DFT results

We ran DD-PBE0 on HSE06 geometries on a substitutional Ni impurity at the Hf site in zircon-type HfSiO₄ (charge 0, spin 1, about C1 symmetry, nucleus: Ni with 6 O at 2.02 to 2.21 Å, part of the defect and with the most spin) (remark: transition-metal guests' couplings missed their lab check; much of the isotropic part may be the PAW potential's error; the orbital term is left out, and may be large) and found that its ⁶¹Ni isotropic hyperfine coupling constant a_iso is 73.8 MHz.